Simulation summary

| crystal | space group | system | method | E(ε) − E(0) [meV atom⁻¹] | ⟨σ∥⟩ (tension positive) [GPa] |
|---|---|---|---|---|---|
| WSTe | R3m | -1.5% biaxial strain in the (0001) plane, other dimensions held | PET-MAD-S 1.6+D3(BJ) (machine-learned potential) | 6.773 | -3.593 |